Computed values

Crystal & System & Method & Remark & Result \\
\hline
BiP₂V₃C₆ & 2D form & LDA & - & formation energy 0.7 eV per atom \\
1T-HfSe₂ & hafnium-site tantalum (Ta_{Hf}), 1/9 substitution & r2SCAN & doubtful & net spin moment of the cell 0.493 μB; largest spin moment on one atom 0.185 μB \\